{"formula": "ordered Cs₀.₅Rb₀.₅H", "sg": "P4/mmm", "xc": "HSE06@PBE", "calculated direct band gap [eV]": 3.856}
{"formula": "ordered Hf₀.₅Ti₀.₅O₂", "sg": "Pm", "case": "in the HfZrO₄ lattice", "xc": "HSEsol", "remark": "doubtful", "electron effective mass [m_0]": 2.28}
{"formula": "Ru2As2TeSe", "sg": "P-1", "case": "at 2 GPa", "xc": "DFT (PBEsol)", "volume [Å³/atom]": 18}
{"formula": "CrUBa₂O₆", "sg": "P4/mmm", "case": "P4/mmm-ordered, unlike-pair fraction 33%", "xc": "PBEsol+U", "remark": "doubtful: it includes the strain energy of another functional's geometry", "energy difference ΔE with respect to the Fm3̄m ordered configuration [meV per atom]": 73.60}
{"formula": "AgFe2SbTe4", "sg": "Aem2", "case": "-2.4% biaxial strain in the (001) plane", "xc": "HSE06 hybrid DFT", "net magnetic moment μ [μB per atom]": 0.0}
{"formula": "GaBAs2", "sg": "R3m", "xc": "revTPSS", "enthalpy of formation [eV atom⁻¹]": 0.0}
{"formula": "Bi₂GaMgPd₈Mn₄", "sg": "C2/m", "xc": "r2SCAN meta-GGA", "volume [Å³/atom]": 17}
{"formula": "Tl2SeCl4Br2", "sg": "I4/mmm", "case": "+3% biaxial strain in the (001) plane", "xc": "HSE06 hybrid DFT", "(001) out-of-plane strain [%]": -2.736}